the reaction Ru(C2H5)Cp(CO)2* → RuCp(CO)2* + C2H5* on Ru(0001) precovered with 7.5 NH per nm², 1.59 nm² cell by harmonic transition-state theory on r²SCAN+rVV10//rev-vdW-DF2 (remark: the same calculation in rev-vdW-DF2 missed its lab check on clean surfaces' barriers; may be too fast, as any rise to the separated fragments isn't counted) -> log10 of the forward rate coefficient in s⁻¹ at 200 °C 3.2, log10 of the forward rate coefficient in s⁻¹ at 300 °C 4.8, log10 of the forward rate coefficient in s⁻¹ at 400 °C 6.0, base-10 logarithm of the reaction probability per incident gas molecule at 300 °C, if not blocked by the layer 0.0
Cl-transfer step from adsorbed SiHCl3 to the Mo(111) surface, SiHCl3* → SiHCl2* + Cl* by harmonic transition-state theory on rev-vdW-DF2 (remark: this method missed its lab check on barriers; it probably has a faster way to split; the saddle is mainly another motion than the bond's breaking) -> log10 of the forward rate coefficient in s⁻¹ at 200 °C 10.1, log10 of the forward rate coefficient in s⁻¹ at 300 °C 10.5, log10 of the forward rate coefficient in s⁻¹ at 400 °C 10.8, log10 of the site-normalized backward rate constant in s⁻¹ at unit coverages, 300 °C -14.5, log10 of the reaction probability per gas-surface collision at 300 °C -0.1
reaction Al(acac)(CH3)* → Al(CH3)* + acac* on Rh(211), acac: acetylacetonate by harmonic transition-state theory on optB88-vdW//rev-vdW-DF2 (remark: the same calculation in rev-vdW-DF2 missed its lab check on barriers; DFT didn't follow the whole path) -> log10 of the forward rate coefficient in s⁻¹ at 200 °C 1.0, log10 of the forward rate coefficient in s⁻¹ at 300 °C 3.3, log10 of the forward rate coefficient in s⁻¹ at 400 °C 4.9, log10 of the site-normalized backward rate constant in s⁻¹ at unit coverages, 300 °C 4.9